| compound | symmetry | functional | result | experiment |
|---|---|---|---|---|
| CdSnO3 | No. 12 | DFT (PBE) | mass per unit volume 6.580 g/cm³; mean nearest-neighbor separation 2.097 Å; lattice constant b 3.315 Å; c-axis length 6.879 Å; conventional unit-cell parameter β 100.9 degrees; average distance between Cd and its 4 nearest neighbours 2.222 Å | CdSnO3 (perovskite type, Pnma): density 7.615 g/cm³ (X-ray cell volume) |
| Al3InGa2P3As3 | Cm | DFT (PBEsol) | mass per unit volume 4.055 g/cm³; mean nearest-neighbor separation 2.399 Å; a-axis length 6.896 Å; lattice constant b 11.95 Å; c-axis length 6.883 Å; conventional unit-cell parameter β 109.5 degrees | - |
| In2SbAs | No. 115 | DFT (PBEsol) | mass per unit volume 5.691 g/cm³; mean nearest-neighbor separation 2.695 Å; average distance between As and its 4 nearest neighbours 2.665 Å; average distance between Sb and its 4 nearest neighbours 2.785 Å | - |
| Rb3Na | Fm-3m | DFT (PBEsol) | mass per unit volume 1.654 g/cm³; mean nearest-neighbor separation 4.499 Å; a-axis length 10.39 Å; average distance between Rb and its 8 nearest neighbours 4.499 Å; average distance between Na and its 8 nearest neighbours 4.499 Å | - |